First-principles data

Task: estimate the r2SCAN+rVV10 shifted to the HSE06 gap result for tungsten oxytetrabromide (I4/m).
Answer: computed absorption onset relative to the band gap 0.01 eV, threshold energy for direct absorption of 10 per micrometer 1.94 eV, α<sub>dir</sub>(589 nm) 26 per μm and ideal solar cell efficiency for a 0.5 μm thick absorber with direct absorption only 28.3 %

Task: estimate the r2SCAN+rVV10 shifted to the HSE06 gap result for CsCuIrBr<sub>6</sub> (C2).
Answer: computed absorption onset relative to the band gap 0.06 eV, threshold energy for direct absorption of 10 per micrometer 1.61 eV, α<sub>dir</sub>(589 nm) 11 per μm and ideal solar cell efficiency for a 0.5 μm thick absorber with direct absorption only 27.2 %